Compound & Symmetry & System & Functional & Remark & Result \\
\hline
ScHfAu4Si2 & Amm2 & -1.6% biaxial strain in the (001) plane & HSE12s+SOC & - & near-Fermi-level density of states (DOS, window half-width ≈ 0.2 eV) 0.214 states/eV per atom \\
CrMoAs$_{2}$ & Pmc2$_{1}$ & at 12 GPa & HSE12s & - & near-Fermi-level density of states (DOS, window half-width ≈ 0.2 eV) 0.372 states/eV per atom \\
Mn$_{3}$Ni$_{5}$ & Cmmm & uniaxial [010] strain of +1% & SOGGA & - & near-Fermi-level density of states (DOS, window half-width ≈ 0.2 eV) 0.835 states/eV per atom; spin polarization near the Fermi level 18.00 %; maximum site-projected spin moment 3.299 μB \\
Lu3TiSn2N2 & P3m1 & - & r2SCAN & - & near-Fermi-level density of states (DOS, window half-width ≈ 0.2 eV) 0.401 states/eV per atom; G$_{VRH}$ 75.45 GPa; aggregate Young's modulus Y (VRH) 186.7 GPa; elastic stiffness coefficient c$_{11}$ 211.6 GPa; elastic stiffness coefficient c$_{12}$ 68.45 GPa; elastic stiffness coefficient c$_{13}$ 67.22 GPa \\
Hf$_{3}$Zr$_{3}$PtSb$_{2}$ & P-62m & - & TPSS & - & near-Fermi-level density of states (DOS, window half-width ≈ 0.2 eV) 0.611 states/eV per atom \\
La4IrSeS2 & P2/m, no. 10 & - & r2SCAN & - & near-Fermi-level density of states (DOS, window half-width ≈ 0.2 eV) 0.712 states/eV per atom \\
elemental bismuth-IV & - & uniaxial [010] strain of -3% & optB88-vdW & - & near-Fermi-level density of states (DOS, window half-width ≈ 0.2 eV) 0.553 states/eV per atom \\
CuIr7 & Fm-3m & -3% biaxial strain in the (001) plane & OFR2 & doubtful: the average over energy may be far from the value at the Fermi level itself, and can even change the other way & near-Fermi-level density of states (DOS, window half-width ≈ 0.2 eV) 1.230 states/eV per atom \\
ScTaCoSi$_{2}$ & C2/m & at the lattice parameters of ScZrCoSi$_{2}$ & AM05 & - & near-Fermi-level density of states (DOS, window half-width ≈ 0.2 eV) 0.700 states/eV per atom \\
KCu$_{3}$S$_{2}$ & R-3m & - & PBEsol & - & near-Fermi-level density of states (DOS, window half-width ≈ 0.2 eV) 0.133 states/eV per atom \\
Co$_{2}$Ir$_{3}$Al$_{4}$ & Pmmm & - & r2SCAN & - & near-Fermi-level density of states (DOS, window half-width ≈ 0.2 eV) 0.480 states/eV per atom; spin polarization near the Fermi level -39.09 %; maximum site-projected spin moment 2.134 μB \\
Hf$_{4}$GaGeC$_{2}$ & P-6m2 & - & LDA & - & near-Fermi-level density of states (DOS, window half-width ≈ 0.2 eV) 0.315 states/eV per atom \\